| compound | space group | system | method | volume [Å³ per atom] |
|---|---|---|---|---|
| SiGe | P-6m2 | -0.5% biaxial strain in the (0001) plane | OFR2 | 21 |